Computed values

galena (lead sulfide) [Fm-3m, #225], cobalt-on-lead substitution | DD-RSH-CAM (remark: this method missed its lab check) | only stable charge: 0.00 e
reaction Ru(acac)3* → Ru(CH3C(O)CC(CH3)O)(acac)2* + H* on Al-terminated RuAl(100) precovered with 14.9 Al per nm², 1.61 nm² cell, acac: acetylacetonate | harmonic transition-state theory on optB88-vdW//rev-vdW-DF2 (remark: the same calculation in rev-vdW-DF2 missed its lab check on clean surfaces' barriers; the barrier may be far too high, as the path may not begin at the reactant's lowest pose; the layer is metastable; the barrier may be too low, as DFT didn't follow the whole path; may be too fast, as any rise to the separated fragments isn't counted) | log10 of the forward rate constant in s⁻¹ (200 °C): -4.9 | log10 of the forward rate constant in s⁻¹ (300 °C): -1.6 | log10 of the forward rate constant in s⁻¹ (400 °C): 0.8 | log10 of the reaction probability per collision from the gas (300 °C): 0.0
isolated Mg adatom at a close-packed step edge of Al(100) | transition-state theory on r2SCAN+rVV10 (remark: this method missed its lab check on barriers) | rate per path of descending the step by a hop (25 °C): 450 s⁻¹ | rate per path of descending the step by a hop (100 °C): 52000 s⁻¹ | rate per path of descending the step by a hop (250 °C): 1.2e+07 s⁻¹ | rate per path of descending the step by a hop (400 °C): 2.4e+08 s⁻¹
amorphous-phase Ga₂O₃, Ga atom (with a share of the trapped electrons; neighbours O at 1.86, 1.97 and 1.97 Å; nearest metal Ga at 2.62 Å; 1.56 Å from the defect) at an O vacancy (charge 0; the missing O was bonded to 3 Ga; nearest metals Ga at 1.6 Å, Ga at 1.7 Å, Ga at 1.8 Å, Ga at 3.2 Å and Ga at 3.4 Å) | r2SCAN (remark: such values missed their lab check; a learned potential made the glass) | quadrupole coupling C_Q of ⁷¹Ga: -21.9 MHz | field-gradient asymmetry η: 0.65
Ge-Ge bond-breaking attack of HF₂⁻(aq) on the Ge(GeH₃)(OH)F-GeH₃ cluster model of germanium, 3 further explicit waters, etchant at 1 mol/L, associative path | ωB97M-V/C-PCM//B3LYP-D4 (remark: this method missed its lab check) | Gibbs energy of the reactant complex relative to the separated reactants (25 °C): 21.7 kJ/mol | Gibbs energy of the first intermediate relative to the separated reactants (adduct, 25 °C): 16.1 kJ/mol | Gibbs energy of the second intermediate relative to the separated reactants (with the bond broken and a new group on the center, 25 °C): 116.1 kJ/mol | Gibbs energy of the third transition state relative to the separated reactants (H transfer, 25 °C): 128.0 kJ/mol | Gibbs energy of the product complex relative to the separated reactants (25 °C): -12.6 kJ/mol
interstitial O in amorphous Ga-Zn oxide (Ga:Zn = 1:5) | HISS (remark: a learned potential made the glass; not checked against measurements, and a related check on crystals missed) | standard deviation over sites of the transition level (0/-2): 0.14 eV
gaseous SnF4(PMe3), name: tetrafluoro(trimethylphosphine)tin | G0W0@ωB97X-D3(BJ)//ωB97X-D3(BJ) (remark: not checked against measurements) | binding energy of occupied level 8 (counted from the highest, with levels of like energy grouped): 15.3 eV | binding energy of occupied level 9 (counted from the highest, with levels of like energy grouped): 15.7 eV | binding energy of occupied level 10 (counted from the highest, with levels of like energy grouped): 16.3 eV | binding energy of occupied level 11 (counted from the highest, with levels of like energy grouped): 16.7 eV | binding energy of occupied level 12 (counted from the highest, with levels of like energy grouped): 17.7 eV | binding energy of occupied level 13 (counted from the highest, with levels of like energy grouped): 19.6 eV
second transition state in the aqueous oxidation of the Si-Si bond of SiH2-Si on an edge of a ten-atom cage cut from silicon and capped with H, as on a (100) face (a cluster model of silicon) by ClO⁻, 3 further explicit waters, etchant at 1 mol/L, multistep oxidation; at this point: Si-O forms, Si-Si breaks and O-Cl breaks | B3LYP-D4/C-PCM | Si-Si distance (bond to the leaving group): 2.436 Å | magnitude of the imaginary frequency: 332 cm-1
amorphous In-Zn oxide (In:Zn = 1:3), O atom (bonded to 1 In and 3 Zn; 3.78 Å from the defect) at an O vacancy holding two H (charge +2; as one H on metal and a hydroxyl; the missing O was bonded to 3 In and 1 Zn; nearest metals Zn at 1.7 Å, In at 2.0 Å, In at 2.6 Å, In at 3.0 Å and In at 3.6 Å) | r2SCAN (remark: not checked against measurements; a learned potential made the glass; without the cell's charged background, about 0.2 eV higher per unit of positive charge; with the core hole its sign may differ) | initial-state O 1s binding-energy shift (relative to its element's mean in the defect-free film): 0.46 eV | initial-state O 1s binding-energy shift (relative to the same atom without the defect): 0.17 eV
HfO2 [Pca21], Mg on Hf's site next to N on O's site, charge +2, spin 1/2, on the O site with 3 Hf at a mean 2.10 Å, about C1 symmetry, nucleus: Hf with 7 O at 2.08 to 2.28 Å, 3.02 Å from the atom with the most spin | r2SCAN on HSE06 geometries (remark: the electron may be partly the host's own) | net spin on the atom (in its Voronoi cell): 0.011 electrons
vitreous Al₂SiO₅, reaction Si-O + H2 → Si-H + H-O of one molecule with one Si-O bond, lowest found in a search over such bonds | r2SCAN on r2SCAN+rVV10 geometries (remark: barely checked against measurements; a learned potential made the glass; probably about 0.2 eV too low, to judge by coupled cluster on molecules; the search is unsure in glasses with a metal; the attacked bond doesn't fully break) | transition-state energy (relative to the free gas and the empty glass): 1.58 eV
Si₄O₅N₂/Si(001), Si atom (bonded to 3 Si at 2.37 to 2.44 Å; 3.2 Å from the defect's centre; 0.8 Å into the Si from the interface) at an O vacancy with added H (charge -1; 2.1 Å into the amorphous Si4O5N2 from the interface) in a stack | HSE06 ΔSCF (remark: atoms' shifts narrowly missed their lab check; one small model of the interface; the frozen core made Si's shifts 12% too large in test molecules) | core-level Si 2p binding-energy shift (relative to the mean line inside the Si without the defect): -1.36 eV
partially I-substituted Si(110):H (one H per top Si atom, 4.8 H nm⁻² exchanged for I), removal of one surface atom as SiI2(g), 1.25 nm² cell | HSE06//r2SCAN+rVV10 (remark: not checked against measurements; an upper bound) | removal energy (at the easiest site found, with any ligands taken from the surface): 3.89 eV
HI* + * → H* + I* on Si/Ti-terminated Ti₅Si₃(0001), with * a surface site | rev-vdW-DF2 (remark: the program warned about an electronic state; the saddle is mainly another motion than the bond's breaking) | I-H distance in the transition state (breaking bond): 1.74 Å | magnitude of the transition state's imaginary frequency (rigid slab): 114 cm-1 | net Bader charge on the adsorbate in the transition state: -0.24 e | zero-point correction to the forward barrier: -0.01 eV
hydroxylated α-Al2O3(0001), with 15.3 bridging OH per nm², reaction O-H* + WCl6 → O-WCl5* + HCl (first ligand exchange), 1.37 nm² cell | HSE06-D3(BJ)//r2SCAN+rVV10 (remark: r2SCAN+rVV10 missed its lab check on barriers; a higher saddle may lie on the way; other bonds change too; the saddle covers only a later part of the step; the saddle covers only part of the step) | reverse barrier (from the adsorbed products): 0.60 eV
amorphous 2:1:1 indium-gallium-zinc oxide, O atom (neighbours In at 2.08 Å (which has 4 O), In at 2.20 Å (5 O), In at 2.22 Å (5 O), In at 2.23 Å (5 O); 2.3 Å from the defect) at an O vacancy (charge 0; the missing O was bonded to 3 In; nearest metals In at 1.7 Å, In at 1.9 Å, In at 2.3 Å, In at 3.1 Å and Ga at 3.3 Å), 1 eV broadening, energy scale calibrated to ZnO's measured peak | r2SCAN with half a core hole (remark: such values missed their lab check; a learned potential made the glass) | onset of the O K-edge absorption (where the cross-section reaches 0.25 Mb): 530.96 eV | centroid of the O K-edge absorption (over 528 to 548 eV): 538.25 eV | peak energy of the O K-edge absorption (1st of 3 peaks): 533.6 eV | peak energy of the O K-edge absorption (2nd of 3 peaks): 537.9 eV | peak energy of the O K-edge absorption (3rd of 3 peaks): 543.1 eV
P vacancy near the HfO₂/In-terminated InP(001) interface, 8.0 Å into the InP from interface 1, the upper cation-terminated (001) face of InP against HfO2, at a site bonded to 4 In | TASK (remark: one site in one model; a metastable level in HSE06; not converged with the cell's size; the same calculation in HSE06 missed its lab check) | transition level above valence band of InP (+3/+2): 0.11 eV | transition level above valence band of InP (+1/0): 1.02 eV
GaAl₇N₈ [Cm, #8], manganese-on-gallium substitution, an ordered alloy | DD-RSH-CAM | distance from the Mn atom to its nearest neighbour, N (charge +3): 1.88 Å | displacement of the Mn atom from the lattice site (charge +3): 0.04 Å | distance from the Mn atom to its nearest neighbour, N (charge +2): 1.86 Å | displacement of the Mn atom from the lattice site (charge +2): 0.02 Å | distance from the Mn atom to its nearest neighbour, N (charge +1): 1.91 Å | displacement of the Mn atom from the lattice site (charge +1): 0.05 Å
4H-silicon carbide, potassium-on-carbon substitution, 4H polytype, hexagonal (h) C site, charge +1, 2 unpaired electrons | PBEsol (remark: from a small supercell, whose images affect the defect strongly; sensitive to a small gap between the defect's levels) | stretching force constant between K and Si (the 4 nearest Si): 5.1 eV/Å²
bare (0001)-oriented cobalt surface, intact adsorbed EtI, coverage 1.19 per nm² | r2SCAN on r2SCAN+rVV10 geometries (remark: at best metastable, as a reacted form is lower) | work function with the adsorbate: 3.72 eV
amorphous Si₃N₄ with NH₂ and NH surface densities of 4.3 and 4.3 nm⁻², etch step (*N)3Si(NH2) + HF(g) → (*N)2SiF(NH2) + *NH (HF breaking the Si-N back bond), at the Si that starts bonded to N at 1.73, N at 1.73, N at 1.79 and N at 1.79 Å, whose 1.79 Å bond breaks, 1.16 nm² cell | r2SCAN+rVV10 (remark: not checked against measurements; one patch of a glass that a learned potential made; one site of one small amorphous model; the surface is metastable, as it has a lower form) | adsorption energy before reaction (negative if bound): -1.01 eV
amorphous 2:3:1 indium-gallium-zinc oxide, In atom (bonded to 5 O; to 6 O without the defect; 2.52 Å from the defect) at an O vacancy holding one H (charge +1; as H on metal; the missing O was bonded to 1 In and 2 Ga; nearest metals Ga at 1.6 Å, In at 2.5 Å, Ga at 2.8 Å, Ga at 2.8 Å and In at 3.2 Å) | HSE06 on r2SCAN geometries (remark: such values missed their lab check, which had only other elements; a learned potential made the glass; includes a lasting rearrangement of the glass) | quadrupole coupling C_Q of ¹¹⁵In: 354 MHz
dissociation equilibrium [Zn(C₃H₄N₂)₂(H₂O)₄]²⁺ ⇄ H⁺ + [Zn(C₃H₄N₂)₂(OH)(H₂O)₂]⁺ + H₂O in aqueous medium, ligand, in any protonation state: pyrazole | ωB97M-V/SMD//B3LYP-D4 with 12 explicit outer waters (remark: this method missed its lab check; the method's mean absolute error on like measurements is 1.6 log units) | pKa at 25 °C: 6.9 | standard Gibbs energy of reaction at 25 °C: 39.1 kJ/mol
wurtzite AlN with Mg on 16.7% of the cation sites and Zr on 16.7% of the cation sites, (0001) film at -1% biaxial strain, one quasi-random Al32Mg8Zr8N48 cell, lowest unconstrained path found for polarization reversal in 48 formula units | PBEsol (remark: not checked against measurements) | switching barrier: 65.1 meV per formula unit
aluminum nitride (AlN), magnesium-on-aluminum substitution adjacent to hydrogen in an interstitial position, charge 0, Cs symmetry, local vibrational mode: the highest of 3, mainly a stretch of N-H | r2SCAN | share of the mode's kinetic energy (on the defect's H): 0.94 | share of the mode's kinetic energy (on an N 1.03 Å from the defect's H): 0.06 | angle of the motion from the c axis (for the defect's H): 71 degrees
the gas-phase protolysis IrCl(CO)3 + HI → IrI(CO)3 + HCl | PW6B95-D3(BJ)//ωB97X-D3(BJ) (remark: the same calculation in ωB97M-V missed its lab check on activation energies) | activation enthalpy at 298 K (from separated reactants, singlet path): 19.4 kJ/mol
amorphous In-Zn oxide (In:Zn = 2:1), O atom (bonded to 2 In and 2 Zn; 3.86 Å from the defect) at interstitial H (charge -1; as a hydroxyl; nearest metals In at 2.5 Å, Zn at 2.5 Å, In at 2.6 Å, In at 2.7 Å and In at 3.0 Å) | r2SCAN (remark: not checked against measurements; a learned potential made the glass; it may ionize in a larger cell; metals trap two of the electrons, and in HSE06 such forms are almost never as stable as charge +1; without the cell's charged background, about 0.2 eV higher per unit of positive charge; with the core hole its sign may differ) | initial-state O 1s binding-energy shift (relative to its element's mean in the defect-free film): -0.18 eV | initial-state O 1s binding-energy shift (relative to the same atom without the defect): 0.10 eV
AlHI₂ on the (001) face of Al/Cu-terminated η2-CuAl in the b < c < a setting | detailed balance with unit sticking on optB88-vdW//rev-vdW-DF2 (remark: the same calculation in rev-vdW-DF2 missed its lab check on binding energies) | log10 of the desorption rate constant in s⁻¹ (200 °C): -6.8 | log10 of the desorption rate constant in s⁻¹ (300 °C): -2.6 | log10 of the desorption rate constant in s⁻¹ (400 °C): 0.3
amorphous 3:2:1 indium-gallium-zinc oxide, O atom (bonded to 2 In and 1 Ga; 3.00 Å from the defect) at an O vacancy (charge +2; the missing O was bonded to 4 In; nearest metals In at 2.3 Å, In at 2.5 Å, In at 2.6 Å, In at 2.9 Å and In at 3.2 Å) | r2SCAN (remark: such values missed their lab check; a learned potential made the glass) | quadrupole coupling C_Q of ¹⁷O: 4.34 MHz | field-gradient asymmetry η: 0.45
low-density a-InGaZnO₄ (ρ = 5.24 g/cm³), Zn atom (neighbours O at 1.94, 1.95, 2.08 and 2.08 Å; nearest metal Zn at 3.09 Å; 2.57 Å from the defect) at interstitial H (charge +1; as a hydroxyl; nearest metals Zn at 2.5 Å, Zn at 2.6 Å, Ga at 3.3 Å, Zn at 3.4 Å and In at 3.4 Å) | LAK on r2SCAN geometries (remark: such values missed their lab check; a learned potential made the glass; includes a lasting rearrangement of the glass) | quadrupole coupling C_Q of ⁶⁷Zn: 24.5 MHz | field-gradient asymmetry η: 0.41
Ru(0001), with a quarter layer of O in hcp hollows (2×2), band of the skeletal bend at C bonded to three C, Pt and Ru (mixed with the rock of CH2 bonded to C and Ru; skeletal bend at CH bonded to two C and Pt; the 4th highest in wavenumber of 4 such; one mode per cell) at the reacting site after the step Pt(MeCp)Me3 → C9H15Pt* + H* (Pt(MeCp)Me3 dissociates at a C-H bond of the ring's methyl), 1.0 nm² cell | r2SCAN+rVV10 (remark: not checked against measurements; the product may have lower forms) | infrared intensity (per cell, field normal to the surface): 2.1 km/mol
Al(C₂H₅)₃_ads → Al(C₂H₅)₂_ads + C₂H₅_ads on the Al/Co-terminated (110) face of CoAl (areal density of preadsorbed Co = 17.6 nm⁻²), 0.91 nm² cell | harmonic transition-state theory on r2SCAN+rVV10//rev-vdW-DF2 (remark: the same calculation in rev-vdW-DF2 missed its lab check on clean surfaces' barriers; the energy of spin polarization is rev-vdW-DF2's; an adsorbed state may be short-lived; it may split as it lands; the barrier may be far too high, as the path may not begin at the reactant's lowest pose; the barrier may be far too high, as the top wasn't joined to the reactant; the barrier may be too low, as DFT didn't follow the whole path; no saddle, as the path falls straight to the products; the slab's lower magnetic state isn't used; may be too fast, as any rise to the separated fragments isn't counted) | log10 of the forward rate constant in s⁻¹ (200 °C): 7.6 | log10 of the forward rate constant in s⁻¹ (300 °C): 8.2 | log10 of the forward rate constant in s⁻¹ (400 °C): 8.6